Task: estimate the vdW-DF-cx result for NbMo5IrPt (space group Pmm2).
Answer: average DOS within approximately ±0.2 eV of the Fermi level 1.187 states/eV per atom

Q: What does PBE give for CdZnTe2 (space group R-3m)?
A: The average DOS within approximately ±0.2 eV of the Fermi level is 0.468 states/eV per atom and the average band velocity magnitude at EF is 5.420 10⁵ m/s.

Task: estimate the PBE result for ordered Hf0.75Ti0.25B (space group Cmmm, No. 65) (P = 12 GPa).
Answer: average DOS within approximately ±0.2 eV of the Fermi level 0.494 states/eV per atom

Task: estimate the optB86b-vdW result for Si2C3 (space group Imma, No. 74) (P = 6 GPa) (remark: doubtful: the k-mesh, or the interpolation on it, may be too coarse).
Answer: average DOS within approximately ±0.2 eV of the Fermi level 0.228 states/eV per atom

Q: What does optB88-vdW give for 3R-tantalum disulfide (input structure: variant 1 in space group R3m)?
A: The average DOS within approximately ±0.2 eV of the Fermi level is 0.755 states/eV per atom and the average band velocity magnitude at EF is 2.699 10⁵ m/s.

Q: What does PBEsol+SOC give for AuSn2 (space group Fm-3m, No. 225)?
A: The average DOS within approximately ±0.2 eV of the Fermi level is 0.573 states/eV per atom.

Task: estimate the PBE result for Ti2ZrMoSi4 (space group Pm, No. 6) ([001] axis strained uniaxially by -2%) (remark: doubtful: the cell may not be fully relaxed).
Answer: average DOS within approximately ±0.2 eV of the Fermi level 0.584 states/eV per atom and stress along the uniaxial loading direction (positive for tension) -3.178 GPa

Task: estimate the r2SCAN result for face-centered cubic ruthenium.
Answer: average DOS within approximately ±0.2 eV of the Fermi level 1.038 states/eV per atom, average band velocity magnitude at EF 7.080 10⁵ m/s, GH 200.4 GPa, E_Hill 501.1 GPa, second-order elastic constant C11 509.8 GPa and second-order elastic constant C12 247.1 GPa
As measured, Ru (hcp, P63/mmc) has a shear modulus of 173 GPa and a Young's modulus of 432 GPa.

Q: What does PBE give for PtVSi (space group F-43m, No. 216)?
A: The average DOS within approximately ±0.2 eV of the Fermi level is 0.831 states/eV per atom, the average band velocity magnitude at EF is 3.629 10⁵ m/s, the spin polarisation in the vicinity of the Fermi level is 56.91 % and the maximum local spin moment is 1.504 μ_B.

Task: estimate the PBEsol result for HfTaC2 (space group P4/mmm, No. 123) (P = 15 GPa).
Answer: average DOS within approximately ±0.2 eV of the Fermi level 0.264 states/eV per atom

Q: What does PBEsol give for Sn3Ge (space group C2/c) (-3.6% biaxial strain in the (001) plane)?
A: The average DOS within approximately ±0.2 eV of the Fermi level is 0.503 states/eV per atom and the average in-plane stress (σxx + σyy)/2 (tensile > 0) is -3.463 GPa.

Task: estimate the rSCAN result for HgAlO2 (space group R-3m, No. 166).
Answer: average DOS within approximately ±0.2 eV of the Fermi level 0.345 states/eV per atom and average band velocity magnitude at EF 3.772 10⁵ m/s

Q: What does PBE give for Pb2SiC (space group Cm, No. 8)?
A: The average DOS within approximately ±0.2 eV of the Fermi level is 0.373 states/eV per atom.

Task: estimate the r²SCAN+D4 result for CuC2N2S2 (space group P-1).
Answer: average DOS within approximately ±0.2 eV of the Fermi level 0.225 states/eV per atom

Q: What does PBE+D3(BJ) give for Ga3Sb2PAs4 (space group R3m, No. 160)?
A: The average DOS within approximately ±0.2 eV of the Fermi level is 0.282 states/eV per atom.

Q: What does r2SCAN give for Th2Sn3Bi3 (space group R-3m) (+1.5% uniaxial strain along [0001]) (remark: doubtful)?
A: The average DOS within approximately ±0.2 eV of the Fermi level is 0.638 states/eV per atom.